Calculated properties

compound	space group	method	remark	density of states within about 0.4 eV of the Fermi energy [states/eV per atom]
Au-Ag-In-Sn compound Au$_{2}$Ag$_{3}$In$_{5}$Sn$_{2}$	Cm, #8	r2SCAN	-	0.343
Sc$_{2}$GaBN$_{4}$	Imm2, #44	r2SCAN	-	0.102
NbSeTe	P6$_{3}$mc, #186	rVV10	doubtful	0.770
Al$_{6}$N$_{5}$P	P3m1, #156	PBEsol	-	0.095